RPBE gives grain-boundary diffusion of Mg along the (11-22)[1-100] symmetric tilt boundary of hcp Ru (remark: the same calculation in r2SCAN missed its lab check) a migration barrier of the Mg_Ru–V_Ru complex in the [1-100] direction of 2.11 eV and a migration barrier of the Mg_Ru–V_Ru complex in the [11-2-3] direction of 1.61 eV.